DFT results

Calculations on a surface Si atom (bonded to 3 O, and to Cl of the adsorbate; 1.5 Å below the adsorbate-free surface's top heavy atom) beside reacted BCl3 (split into BCl2 (on O) and Cl (on Si)) on dried a-SiO2 with strained, exposed Si atoms and 1.4 free OH groups per nm² (adsorbed at a surface density of 0.69 × 10¹⁴ per cm²) with r2SCAN on r2SCAN+rVV10 geometries (remark: one small patch, and a learned potential made the glass; the surface is metastable, as it has a lower form; other products may be lower) yield a Bader effective charge of silicon in the ground state of 3.17 e and a QTAIM charge of Si in the presence of the core hole, including the hole's charge of 3.25 e. With r2SCAN on r2SCAN+rVV10 geometries, we obtain for a surface Si atom (bonded to F and 3 Si; 1.5 Å below the surface's top heavy atom; one of 8 alike) of fluorine-passivated Si(100)-2×1 surface with a single F on every dimer atom a Bader effective charge of silicon in the ground state of 0.87 e and a QTAIM charge of Si in the presence of the core hole, including the hole's charge of -0.23 e.